{"formula": "cubic BN (F-43m) with Si on 6.25% of the N sites (5.3×10²¹ cm⁻³)", "case": "periodic array of neutral dopants, at the undoped r2SCAN lattice, site symmetry -43m, no spin-orbit coupling", "xc": "HSE06 on r2SCAN geometries", "remark": "not checked against measurements; another form is close in energy, and other methods may prefer it; its carriers are neither clearly free nor bound; the valence band edge is ill-defined", "computed mean energy of the minority-spin Si p level in the gap (above the valence band edge) [eV]": 1.95, "computed bottom of the minority-spin Si p level in the gap (above the valence band edge) [eV]": 1.75, "computed top of the minority-spin Si p level in the gap (above the valence band edge) [eV]": 2.21, "filling of the minority-spin Si p level in the gap [%]": 83, "share on Si of the minority-spin Si p level in the gap [%]": 28}